Relaxed structures from a DFT study of the ligand transfer O* + BBr3 → O-BBr2* + Br*, which hands Br to a top Zr atom (originally bonded to 6 O) on bare monoclinic ZrO2(-111)

They can include metastable forms and reference structures, such as a clean host or a free molecule. Learned potentials proposed many of the starting structures, and made any amorphous part.

A slab (BBr3O72Zr36), relaxed in r2SCAN+rVV10 with the first 36 atoms held:
112
Lattice="11.9703 0 0 -4.9808 11.1149 0 0 0 25" pbc="T T F"
O 8.003 3.232 6
O 2.352 6.937 6
O -3.298 10.642 6
O 10.682 0.442 6.446
O 5.031 4.147 6.446
O -0.619 7.852 6.446
O 4.436 0.532 6.537
O -1.214 4.237 6.537
O 5.106 7.942 6.537
O 8.232 0.659 6.927
Zr 9.528 2.347 6.899
O 2.582 4.364 6.927
Zr 3.877 6.052 6.899
O -3.069 8.069 6.927
Zr -1.773 9.757 6.899
O 1.8 2.027 7.142
O 8.12 5.732 7.142
O 2.47 9.437 7.142
Zr 3.832 2.599 7.155
Zr -1.819 6.304 7.155
Zr 4.501 10.009 7.155
Zr 6.307 0.128 7.431
Zr 0.589 0.353 7.428
Zr 0.657 3.833 7.431
Zr 6.909 4.058 7.428
Zr 6.976 7.538 7.431
Zr 1.258 7.763 7.428
O 5.876 2.143 7.948
O 0.226 5.848 7.948
O 6.546 9.553 7.948
O -0.562 2.257 8.149
O 5.758 5.962 8.149
O 0.108 9.667 8.149
O 8.593 3.098 8.498
O 2.943 6.803 8.498
O -2.708 10.508 8.498
O 3.771 2.955 9.141
O -1.881 6.638 9.135
O 4.443 10.361 9.14
O 6.694 0.21 9.514
O 1.041 3.911 9.52
O 7.358 7.626 9.505
O 0.246 0.31 9.739
O 6.56 4.004 9.735
O 0.913 7.711 9.736
Zr 5.536 2.071 10.05
Zr -0.096 5.772 10.059
Zr 6.205 9.476 10.051
O 4.259 0.469 10.215
O 4.913 7.886 10.213
Zr -0.288 2.293 10.325
O -1.387 4.172 10.267
Zr 6.048 5.999 10.28
Zr 0.398 9.696 10.292
Zr 8.613 3.598 10.51
Zr 2.957 7.298 10.534
Zr -2.679 10.998 10.487
O 9.725 1.719 10.578
O 4.098 5.428 10.598
O -1.569 9.138 10.565
Zr -2.853 7.541 10.746
Zr 8.448 0.118 10.761
Zr 2.803 3.858 10.767
O 1.797 1.885 11.077
O 8.105 5.587 11.061
O 2.452 9.289 11.076
O 7.297 1.978 11.302
O 1.65 5.678 11.308
O -4.003 9.395 11.29
O -1.074 6.711 11.636
O 4.564 2.947 11.666
O 5.25 10.375 11.67
O 6.089 6.549 12.281
O 0.401 10.15 12.326
O -0.278 2.648 12.385
O -2.397 11.048 12.63
O 8.929 3.625 12.664
O 3.207 7.325 12.688
O -3.184 7.474 12.837
O 8.101 0.028 12.854
O 2.45 3.733 12.87
Zr 1.528 1.746 13.246
Zr 7.68 2.033 13.382
Zr 7.727 5.559 13.357
Zr 2.105 9.211 13.386
Zr -3.617 9.47 13.383
Zr 2.028 5.726 13.482
O 6.562 3.856 13.619
Zr -1.142 6.994 13.622
O 0.26 0.178 13.726
Zr 4.527 3.298 13.65
O 0.017 5.155 13.652
Zr 5.191 10.713 13.655
O 0.887 7.519 13.751
O 5.776 1.517 13.905
Zr -1.305 3.597 13.905
Zr 5.13 7.258 13.885
O 6.438 8.954 13.865
Zr -0.502 10.928 13.937
O 4.053 5.344 14.118
O 9.567 1.63 14.246
O 3.317 1.715 14.32
O -2.374 5.484 14.3
O -1.744 9.08 14.26
O 3.991 9.155 14.342
O 6.662 6.384 14.785
O 1.024 10.055 14.815
O 0.488 2.703 14.853
B 0.633 3.073 16.152
Br 1.892 4.856 16.255
Br -1.283 3.762 16.754
Br 1.364 1.767 17.437

A slab (BBr3O72Zr36), relaxed in r2SCAN+rVV10 with the first 36 atoms held:
112
Lattice="11.9703 0 0 -4.9808 11.1149 0 0 0 25" pbc="T T F"
O 8.003 3.232 6
O 2.352 6.937 6
O -3.298 10.642 6
O 10.682 0.442 6.446
O 5.031 4.147 6.446
O -0.619 7.852 6.446
O 4.436 0.532 6.537
O -1.214 4.237 6.537
O 5.106 7.942 6.537
O 8.232 0.659 6.927
Zr 9.528 2.347 6.899
O 2.582 4.364 6.927
Zr 3.877 6.052 6.899
O -3.069 8.069 6.927
Zr -1.773 9.757 6.899
O 1.8 2.027 7.142
O 8.12 5.732 7.142
O 2.47 9.437 7.142
Zr 3.832 2.599 7.155
Zr -1.819 6.304 7.155
Zr 4.501 10.009 7.155
Zr 6.307 0.128 7.431
Zr 0.589 0.353 7.428
Zr 0.657 3.833 7.431
Zr 6.909 4.058 7.428
Zr 6.976 7.538 7.431
Zr 1.258 7.763 7.428
O 5.876 2.143 7.948
O 0.226 5.848 7.948
O 6.546 9.553 7.948
O -0.562 2.257 8.149
O 5.758 5.962 8.149
O 0.108 9.667 8.149
O 8.593 3.098 8.498
O 2.943 6.803 8.498
O -2.708 10.508 8.498
O 3.77 2.945 9.129
O -1.878 6.643 9.137
O 4.437 10.366 9.148
O 6.701 0.211 9.519
O 1.029 3.92 9.507
O 7.363 7.61 9.513
O 0.238 0.304 9.737
O 6.568 3.999 9.741
O 0.922 7.721 9.735
Zr -0.112 5.772 10.046
Zr 5.548 2.063 10.052
Zr 6.203 9.48 10.052
O 4.256 0.472 10.223
O -1.402 4.176 10.245
O 4.928 7.876 10.208
Zr -0.279 2.292 10.304
Zr 6.045 5.982 10.288
Zr 0.396 9.7 10.287
Zr 8.617 3.577 10.539
Zr 2.973 7.319 10.511
Zr -2.687 11.018 10.504
O 9.738 1.713 10.599
O 4.083 5.433 10.572
O -1.571 9.129 10.571
Zr 2.797 3.84 10.732
Zr -2.852 7.537 10.745
Zr 8.461 0.122 10.801
O 1.774 1.895 11.063
O 8.116 5.564 11.093
O 2.46 9.316 11.107
O 7.293 1.968 11.322
O 1.642 5.684 11.285
O -4.003 9.392 11.282
O 4.549 2.986 11.627
O -1.066 6.682 11.658
O 5.237 10.329 11.683
O -0.292 2.76 12.337
O 6.056 6.445 12.313
O 0.383 10.122 12.31
O 3.255 7.312 12.627
O -2.4 11.035 12.638
O 8.903 3.572 12.754
O 2.458 3.758 12.84
O -3.199 7.467 12.831
O 8.189 0.087 12.949
Zr 1.416 1.827 13.356
Zr 7.759 5.526 13.378
Zr 2.053 5.778 13.36
Zr 2.089 9.248 13.391
Zr -3.616 9.465 13.358
Zr 7.59 2.071 13.457
O 5.659 1.502 13.612
Zr 4.463 3.282 13.614
Zr -1.141 7.059 13.631
O 0.226 0.133 13.664
O 6.496 3.858 13.671
O 0.918 7.579 13.703
Zr 5.225 10.57 13.712
O 6.432 8.88 13.835
O 0.122 5.276 13.866
Zr 5.116 7.181 13.916
Zr -0.555 10.949 13.88
Zr -1.116 3.668 13.963
O 3.896 5.361 14.276
O -2.321 5.534 14.31
O 3.973 9.049 14.343
O -1.759 9.066 14.267
O 3.297 1.74 14.359
O 9.635 1.675 14.487
O 0.424 2.709 14.78
O 6.674 6.346 14.806
O 0.985 10.105 14.79
B 9.487 1.637 15.875
Br 7.439 1.498 16.268
Br 10.439 -0.001 16.639
Br 10.079 3.38 16.782

A slab (BBr3O72Zr36), relaxed in r2SCAN+rVV10 with the first 36 atoms held:
112
Lattice="11.9703 0 0 -4.9808 11.1149 0 0 0 25" pbc="T T F"
O 8.003 3.232 6
O 2.352 6.937 6
O -3.298 10.642 6
O 10.682 0.442 6.446
O 5.031 4.147 6.446
O -0.619 7.852 6.446
O 4.436 0.532 6.537
O -1.214 4.237 6.537
O 5.106 7.942 6.537
O 8.232 0.659 6.927
Zr 9.528 2.347 6.899
O 2.582 4.364 6.927
Zr 3.877 6.052 6.899
O -3.069 8.069 6.927
Zr -1.773 9.757 6.899
O 1.8 2.027 7.142
O 8.12 5.732 7.142
O 2.47 9.437 7.142
Zr 3.832 2.599 7.155
Zr -1.819 6.304 7.155
Zr 4.501 10.009 7.155
Zr 6.307 0.128 7.431
Zr 0.589 0.353 7.428
Zr 0.657 3.833 7.431
Zr 6.909 4.058 7.428
Zr 6.976 7.538 7.431
Zr 1.258 7.763 7.428
O 5.876 2.143 7.948
O 0.226 5.848 7.948
O 6.546 9.553 7.948
O -0.562 2.257 8.149
O 5.758 5.962 8.149
O 0.108 9.667 8.149
O 8.593 3.098 8.498
O 2.943 6.803 8.498
O -2.708 10.508 8.498
O 3.773 2.966 9.13
O -1.877 6.646 9.136
O 4.441 10.374 9.142
O 6.7 0.209 9.515
O 1.039 3.915 9.516
O 7.362 7.629 9.507
O 0.246 0.313 9.736
O 6.555 4.006 9.737
O 0.92 7.719 9.735
Zr 6.202 9.484 10.044
Zr 5.553 2.065 10.056
Zr -0.103 5.774 10.051
O 4.259 0.463 10.184
O 4.915 7.884 10.189
Zr -0.295 2.302 10.318
O -1.392 4.175 10.259
Zr 6.055 6 10.295
Zr 0.398 9.702 10.292
Zr 8.594 3.595 10.517
Zr 2.968 7.317 10.525
Zr -2.673 10.997 10.478
O 9.738 1.726 10.591
O 4.107 5.427 10.63
O -1.565 9.136 10.58
Zr 2.807 3.854 10.742
Zr 8.439 0.142 10.787
Zr -2.858 7.536 10.752
O 1.784 1.882 11.071
O 8.112 5.59 11.06
O 2.455 9.304 11.089
O 7.305 1.981 11.305
O 1.653 5.689 11.3
O -3.999 9.403 11.291
O 4.495 2.878 11.64
O -1.061 6.705 11.637
O 5.24 10.362 11.663
O 6.119 6.61 12.283
O 0.41 10.186 12.325
O -0.23 2.726 12.392
O -2.368 11.075 12.618
O 8.956 3.64 12.664
O 3.233 7.34 12.664
O -3.176 7.475 12.843
O 8.088 0.061 12.892
O 2.453 3.743 12.86
Zr 1.544 1.749 13.213
O 6.484 3.909 13.282
Zr 7.736 5.551 13.394
Zr 2.032 5.748 13.416
Zr 2.125 9.242 13.386
Zr -3.593 9.475 13.375
Zr 7.705 2.078 13.486
Zr 4.53 3.33 13.604
Zr -1.113 7.024 13.613
Zr 5.225 10.704 13.639
O 0.304 0.189 13.712
O 0.067 5.163 13.73
O 0.918 7.542 13.753
O 5.767 1.577 13.923
Zr -1.334 3.595 13.88
Zr 5.137 7.272 13.88
O 6.481 8.949 13.909
Zr -0.484 10.965 13.934
O 9.779 1.568 14.057
O 3.99 5.357 14.17
O 3.284 1.747 14.349
O -2.303 5.526 14.285
O -1.724 9.103 14.254
O 4.002 9.148 14.342
O 6.63 6.341 14.798
O 1.031 10.086 14.815
O 0.442 2.72 14.986
Br 8.267 3.314 15.886
B 1.074 2.96 16.11
Br 1.791 4.768 16.485
Br 1.369 1.646 17.476

A slab (BBr3O72Zr36), relaxed in r2SCAN+rVV10 with the first 36 atoms held:
112
Lattice="11.9703 0 0 -4.9808 11.1149 0 0 0 25" pbc="T T F"
O 8.003 3.232 6
O 2.352 6.937 6
O -3.298 10.642 6
O 10.682 0.442 6.446
O 5.031 4.147 6.446
O -0.619 7.852 6.446
O 4.436 0.532 6.537
O -1.214 4.237 6.537
O 5.106 7.942 6.537
O 8.232 0.659 6.927
Zr 9.528 2.347 6.899
O 2.582 4.364 6.927
Zr 3.877 6.052 6.899
O -3.069 8.069 6.927
Zr -1.773 9.757 6.899
O 1.8 2.027 7.142
O 8.12 5.732 7.142
O 2.47 9.437 7.142
Zr 3.832 2.599 7.155
Zr -1.819 6.304 7.155
Zr 4.501 10.009 7.155
Zr 6.307 0.128 7.431
Zr 0.589 0.353 7.428
Zr 0.657 3.833 7.431
Zr 6.909 4.058 7.428
Zr 6.976 7.538 7.431
Zr 1.258 7.763 7.428
O 5.876 2.143 7.948
O 0.226 5.848 7.948
O 6.546 9.553 7.948
O -0.562 2.257 8.149
O 5.758 5.962 8.149
O 0.108 9.667 8.149
O 8.593 3.098 8.498
O 2.943 6.803 8.498
O -2.708 10.508 8.498
O 3.777 2.967 9.13
O -1.872 6.656 9.137
O 4.442 10.384 9.143
O 6.703 0.214 9.516
O 1.041 3.918 9.514
O 7.364 7.63 9.507
O 0.244 0.316 9.738
O 6.553 4.006 9.738
O 0.919 7.719 9.736
Zr -0.105 5.774 10.048
Zr 5.555 2.063 10.057
Zr 6.198 9.491 10.051
O 4.256 0.464 10.169
O -1.4 4.178 10.228
O 4.915 7.884 10.174
Zr -0.297 2.309 10.315
Zr 6.054 6.005 10.293
Zr 0.401 9.705 10.291
Zr 8.594 3.601 10.515
Zr 2.972 7.326 10.521
Zr -2.671 10.998 10.479
O 9.745 1.732 10.61
O 4.106 5.429 10.633
O -1.556 9.131 10.595
Zr 2.813 3.853 10.732
Zr -2.857 7.533 10.749
Zr 8.447 0.14 10.796
O 1.781 1.884 11.066
O 8.105 5.598 11.054
O 2.456 9.307 11.083
O 7.306 1.986 11.307
O 1.651 5.688 11.294
O -3.993 9.399 11.279
O 4.496 2.873 11.646
O -1.064 6.665 11.659
O 5.221 10.34 11.676
O 6.107 6.614 12.287
O 0.425 10.225 12.311
O -0.2 2.834 12.379
O -2.348 11.078 12.614
O 8.939 3.672 12.659
O 3.26 7.349 12.654
O 2.461 3.748 12.847
O -3.182 7.481 12.837
O 8.081 0.065 12.903
Zr 1.545 1.766 13.199
O 6.465 3.921 13.296
Zr 7.731 5.559 13.383
Zr 2.03 5.758 13.378
Zr 2.133 9.257 13.38
Zr -3.599 9.475 13.355
O 0.288 0.197 13.54
Zr 7.698 2.097 13.472
Zr 4.515 3.33 13.617
Zr -1.111 7.047 13.629
O 0.912 7.565 13.667
Zr 5.22 10.723 13.674
O 5.758 1.589 13.937
Zr -1.333 3.607 13.881
O 0.137 5.176 13.941
Zr 5.135 7.287 13.893
O 6.486 8.955 13.921
Zr -0.481 10.976 13.92
O 9.763 1.609 13.968
O 3.911 5.361 14.241
O -1.724 9.096 14.243
O 3.272 1.742 14.343
O -2.298 5.531 14.259
O 4 9.148 14.354
O 6.62 6.336 14.798
O 1.023 10.077 14.808
O 0.307 2.537 15.017
Br 8.307 3.306 15.885
B 0.34 1.932 16.185
Br 11.238 0.311 16.582
Br 1.461 2.523 17.628

A slab (BBr3O72Zr36), relaxed in r2SCAN+rVV10 with the first 36 atoms held:
112
Lattice="11.9703 0 0 -4.9808 11.1149 0 0 0 25" pbc="T T F"
O 8.003 3.232 6
O 2.352 6.937 6
O -3.298 10.642 6
O 10.682 0.442 6.446
O 5.031 4.147 6.446
O -0.619 7.852 6.446
O 4.436 0.532 6.537
O -1.214 4.237 6.537
O 5.106 7.942 6.537
O 8.232 0.659 6.927
Zr 9.528 2.347 6.899
O 2.582 4.364 6.927
Zr 3.877 6.052 6.899
O -3.069 8.069 6.927
Zr -1.773 9.757 6.899
O 1.8 2.027 7.142
O 8.12 5.732 7.142
O 2.47 9.437 7.142
Zr 3.832 2.599 7.155
Zr -1.819 6.304 7.155
Zr 4.501 10.009 7.155
Zr 6.307 0.128 7.431
Zr 0.589 0.353 7.428
Zr 0.657 3.833 7.431
Zr 6.909 4.058 7.428
Zr 6.976 7.538 7.431
Zr 1.258 7.763 7.428
O 5.876 2.143 7.948
O 0.226 5.848 7.948
O 6.546 9.553 7.948
O -0.562 2.257 8.149
O 5.758 5.962 8.149
O 0.108 9.667 8.149
O 8.593 3.098 8.498
O 2.943 6.803 8.498
O -2.708 10.508 8.498
O 3.77 2.963 9.138
O -1.875 6.66 9.13
O 4.448 10.374 9.138
O 6.7 0.218 9.511
O 1.044 3.909 9.519
O 7.361 7.631 9.507
O 0.251 0.317 9.732
O 6.557 4.01 9.737
O 0.91 7.715 9.744
Zr 5.54 2.073 10.041
Zr 6.208 9.48 10.046
Zr -0.091 5.773 10.056
O 4.253 0.467 10.175
O -1.391 4.167 10.217
O 4.915 7.891 10.2
Zr -0.292 2.3 10.31
Zr 6.04 6.015 10.306
Zr 0.406 9.702 10.301
Zr 8.609 3.615 10.503
Zr 2.957 7.307 10.536
Zr -2.669 10.999 10.48
O 9.736 1.731 10.6
O 4.098 5.429 10.601
O -1.547 9.129 10.621
Zr -2.856 7.531 10.741
Zr 8.448 0.128 10.758
Zr 2.8 3.869 10.769
O 1.791 1.882 11.078
O 8.085 5.599 11.064
O 2.469 9.302 11.073
O 7.302 1.992 11.299
O 1.655 5.682 11.296
O -3.997 9.404 11.287
O -1.145 6.59 11.636
O 4.546 2.92 11.655
O 5.269 10.392 11.656
O 6.071 6.572 12.319
O 0.467 10.293 12.301
O -0.24 2.747 12.392
O 8.962 3.646 12.64
O -2.377 11.068 12.624
O 3.276 7.341 12.676
O -3.18 7.487 12.842
O 8.136 0.065 12.857
O 2.422 3.742 12.877
Zr 1.574 1.758 13.223
O 0.817 7.602 13.32
Zr 7.706 2.055 13.378
Zr 7.709 5.595 13.37
Zr 2.127 9.22 13.388
Zr -3.61 9.478 13.371
Zr 2.066 5.785 13.48
Zr 4.557 3.292 13.625
O 6.591 3.864 13.583
Zr -1.131 7.034 13.6
Zr 5.222 10.741 13.631
O 0.287 0.217 13.727
Zr -1.302 3.641 13.869
O 0.1 5.219 13.888
O 6.463 8.971 13.887
Zr -0.471 10.949 13.92
O 5.823 1.53 13.966
O 4.105 5.249 14.029
Zr 5.088 7.27 13.971
O -1.727 9.086 14.24
O 3.326 1.719 14.331
O 9.607 1.706 14.266
O -2.361 5.476 14.298
O 4.041 9.231 14.296
O 6.661 6.39 14.82
O 1.008 10.014 14.809
O 0.481 2.661 14.94
Br 2.541 6.944 15.911
B 0.327 2.64 16.237
Br -1.238 3.651 16.901
Br 1.431 1.718 17.492

A slab (BBr3O72Zr36), relaxed in r2SCAN+rVV10 with the first 36 atoms held:
112
Lattice="11.9703 0 0 -4.9808 11.1149 0 0 0 25" pbc="T T F"
O 8.003 3.232 6
O 2.352 6.937 6
O -3.298 10.642 6
O 10.682 0.442 6.446
O 5.031 4.147 6.446
O -0.619 7.852 6.446
O 4.436 0.532 6.537
O -1.214 4.237 6.537
O 5.106 7.942 6.537
O 8.232 0.659 6.927
Zr 9.528 2.347 6.899
O 2.582 4.364 6.927
Zr 3.877 6.052 6.899
O -3.069 8.069 6.927
Zr -1.773 9.757 6.899
O 1.8 2.027 7.142
O 8.12 5.732 7.142
O 2.47 9.437 7.142
Zr 3.832 2.599 7.155
Zr -1.819 6.304 7.155
Zr 4.501 10.009 7.155
Zr 6.307 0.128 7.431
Zr 0.589 0.353 7.428
Zr 0.657 3.833 7.431
Zr 6.909 4.058 7.428
Zr 6.976 7.538 7.431
Zr 1.258 7.763 7.428
O 5.876 2.143 7.948
O 0.226 5.848 7.948
O 6.546 9.553 7.948
O -0.562 2.257 8.149
O 5.758 5.962 8.149
O 0.108 9.667 8.149
O 8.593 3.098 8.498
O 2.943 6.803 8.498
O -2.708 10.508 8.498
O 3.773 2.966 9.13
O -1.877 6.646 9.136
O 4.441 10.374 9.142
O 6.7 0.209 9.515
O 1.039 3.915 9.516
O 7.362 7.629 9.507
O 0.246 0.313 9.736
O 6.555 4.006 9.737
O 0.92 7.719 9.734
Zr 6.202 9.484 10.044
Zr 5.553 2.065 10.056
Zr -0.103 5.774 10.051
O 4.259 0.463 10.184
O 4.915 7.884 10.19
Zr -0.295 2.302 10.318
O -1.392 4.175 10.259
Zr 6.055 6 10.295
Zr 0.398 9.702 10.291
Zr 8.594 3.595 10.517
Zr 2.968 7.317 10.524
Zr -2.673 10.997 10.478
O 9.738 1.726 10.591
O 4.107 5.427 10.63
O -1.565 9.137 10.58
Zr 2.807 3.854 10.742
Zr 8.439 0.142 10.787
Zr -2.858 7.536 10.752
O 1.784 1.882 11.071
O 8.112 5.59 11.06
O 2.455 9.304 11.089
O 7.305 1.981 11.305
O 1.653 5.689 11.3
O -3.999 9.402 11.291
O 4.495 2.878 11.64
O -1.061 6.705 11.637
O 5.24 10.362 11.663
O 6.119 6.61 12.283
O 0.41 10.186 12.325
O -0.23 2.726 12.392
O -2.368 11.074 12.619
O 8.956 3.64 12.664
O 3.233 7.34 12.664
O -3.176 7.475 12.843
O 8.088 0.061 12.892
O 2.453 3.743 12.86
Zr 1.544 1.749 13.213
O 6.484 3.909 13.282
Zr 7.736 5.551 13.394
Zr 2.031 5.748 13.416
Zr 2.125 9.242 13.386
Zr -3.593 9.475 13.375
Zr 7.705 2.078 13.486
Zr 4.53 3.33 13.604
Zr -1.113 7.025 13.613
Zr 5.225 10.704 13.639
O 0.304 0.189 13.713
O 0.067 5.163 13.73
O 0.918 7.542 13.753
O 5.767 1.577 13.923
Zr -1.334 3.596 13.88
Zr 5.137 7.272 13.88
O 6.481 8.949 13.909
Zr -0.484 10.965 13.933
O 9.779 1.568 14.057
O 3.99 5.357 14.17
O 3.284 1.748 14.349
O -2.303 5.526 14.285
O -1.724 9.102 14.253
O 4.002 9.148 14.342
O 6.63 6.341 14.798
O 1.031 10.085 14.815
O 0.442 2.72 14.986
Br 8.268 3.314 15.886
B 1.074 2.961 16.11
Br 1.791 4.768 16.485
Br 1.368 1.646 17.477
